α-PbBiVO5 by r²SCAN => elastic shear modulus 18 GPa, elastic modulus 42 GPa
Ba2 Ir3 O10 [C2/m, monoclinic] by r²SCAN => elastic shear modulus 65 GPa, elastic modulus 166 GPa
Ca1 Co2 P2 [I4/mmm, tetragonal] by r²SCAN => elastic shear modulus 87 GPa, elastic modulus 202 GPa
Fe1 Mn1 Si2 [P21, monoclinic] by r²SCAN => elastic shear modulus 118 GPa, elastic modulus 294 GPa